Calculated properties

[DFT-r2SCAN] TmCoGe2 [Cmcm]: density = 9.09 g/cm³, energy above competing phases = 34 meV/atom, states at Fermi level = 0.41 per eV per atom
[DFT-r2SCAN] CaCu5-type SrPt5: shear modulus = 76 GPa, Young's modulus = 199 GPa
[HSE06+D3] LaSnO [P4/nmm]: volume = 22.2 Å³/atom
[DFT-r2SCAN] Cu2HgSnSe3S [Cm]: energy of formation = -0.35 eV/atom
[DFT-r2SCAN] SmHf2N3 [P-3m1]: shear modulus = 153 GPa, Young's modulus = 376 GPa
[DFT-r2SCAN] CsCO2N5 [C2/c]: shear modulus = 6 GPa, Young's modulus = 17 GPa
[DFT-r2SCAN] ordered Mg0.8Zn0.2S [I-4], (120) facet: ionization energy = 6.54 eV
[DFT-r2SCAN] Ho5In2Te2 [Cmce]: bulk modulus = 64 GPa
[DFT-HSE06] Ca2LuSbO6 [R-3]: calculated band gap = 5.59 eV
[r2SCAN+rVV10] YSb3Te6 [R-3m], spin-restricted: energy of formation = -0.50 eV/atom
[DFT-r2SCAN] Ta5W3 [R-3m], no spin: calculated band gap = 0.00 eV
[r2SCAN+rVV10] BaSr2Br6 [P-31m]: bulk modulus = 21 GPa
[r2SCAN+rVV10] CuHg2AlTe4 [Pmn2_1], neutral missing mercury atom, mercury-rich environment: defect formation energy = 0.78 eV
[DFT-r2SCAN] Cu3Nb2O8 [P-1], neutral O vacancy: change of the net moment by a vacancy = 2 μB
[DFT-r2SCAN] Hf2MoC3 [P-3m1], Sb in dilute solid solution: heat of solution of Sb = 3.93 eV, heat of solution of Sb at saturation = 3.93 eV, change of volume by one atom of Sb = 6.8 Å³
[DFT-HSE06] Ag2Te4O11 [P-1]: density-of-states mass of the electrons in HSE06 = 1.03 mₑ, complexity factor of the electrons in HSE06 = 1, electron mass in HSE06, in the lightest direction = 0.68 mₑ, electron mass in HSE06, in the heaviest direction = 1.67 mₑ, least vertical distance from the electrons' band to the next, near its edge, in HSE06 = 0.81 eV, assured complexity factor of the electrons in HSE06 = 1
[DFT-r2SCAN] X1-Gd2SiO5: density = 6.77 g/cm³, energy above competing phases = -39 meV/atom, cohesive energy = 6.93 eV/atom; vs experiment: density = 6.71 g/cm³ (298 K, Ce-activated)
[DFT-r2SCAN] La4SeBr5 [C2/m]: density = 5.13 g/cm³, energy above competing phases = 14 meV/atom, cohesive energy = 4.50 eV/atom, states at Fermi level = 0.25 per eV per atom
[DFT-r2SCAN] CoNi7Si8 [P-1], interstitial B (remark: sensitive to the k-mesh): binding energy of one added B atom = -1.73 eV
[DFT-r2SCAN] TbMnO3 [P63cm], (10-10) surface: surface energy = 1.04 J/m2
[r2SCAN+rVV10] Sc16O15 [R-3m]: energy of formation = -3.10 eV/atom
[DFT-r2SCAN] ZrTi2O6 [Pbcn], (110) surface, on: cation (remark: with the H2O split): adsorption energy of H2O on a metal or metalloid ion = -1.61 eV, adsorption energy of CO on a metal or metalloid ion less that of H2O = 1.01 eV
[DFT-r2SCAN] Re2N [P6_3/mmc], (0001) facet: work function = 5.79 eV
[DFT-r2SCAN] NiPd4Al [Cmmm]: volume = 13.9 Å³/atom